DFT results

compound	symmetry	system	method	remark	γ_surf [J m⁻²]
(10-10)-oriented Mg2NiSi surface	P63/mmc	10.6 Å thick film	r²SCAN+rVV10	doubtful: it includes the strain energy of another functional's geometry	1.64
(11-20)-oriented V3Cr4 surface	R3m	6.1 Å thick film	SevenNet-l3i5 (machine-learned potential)	-	3.10
In2W3O12	Pbcn	(100) surface, 13.5 Å film	DFT (PBEsol)	-	0.34
(11-20)-oriented Mg2Pb2SnS5 surface	R-3m	5.9 Å thick film	DFT (PBEsol)	-	0.62